First-principles data

* elementary step NH$_3$* ⟶ NH$_2$* + H* on a Ru(10-15) surface precovered with 4-isopropyltoluene at 0.6 nm⁻², 1.69 nm² cell, cymene: p-cymene: r²SCAN+rVV10//rev-vdW-DF2 (remark: the same calculation in rev-vdW-DF2 missed its lab check on clean surfaces' barriers; the barrier may be too high, as the path starts above the reactants' lowest state; the search may have missed a lower arrangement of the layer) forward activation barrier from the adsorbed reactant 0.91 eV, reverse reaction barrier with respect to separately adsorbed products 1.75 eV
* initially bare W(110), after adsorbing 10.6 N per nm², reaction N(g) → N(surface), 0.85 nm² cell: rev-vdW-DF2//r²SCAN+rVV10 (remark: r2SCAN+rVV10 missed its lab check; a rebuilt layer, which a real surface needn't reach) average ΔE of reaction over the coverage range from zero to the present coverage -6.79 eV
* clean GaAs(110), surface As atom (bonded to 3 Ga, and to Ta of the adsorbate; 0.2 Å below the adsorbate-free surface's top heavy atom) beside intact adsorbed TaCl5, coverage 0.74 × 10¹⁴ cm⁻²: r²SCAN ΔSCF on r²SCAN+rVV10 geometries (remark: its lab check passed, but had no case like this; its calibration, in a metal, may not carry over) As 3d5/2 binding energy (referenced to the vacuum level of the adsorbate-free surface, calibrated to one measured line) 45.87 eV
* gas-phase dissociative ionization e⁻ + La(NMe2)2(OH) → La(NMe2)(OH) + NMe2⁺ (rearranged) + 2 e⁻: CCSD(T)//ωB97X-D3(BJ) (remark: not checked against measurements) 0 K thermochemical limit for the reaction 9.11 eV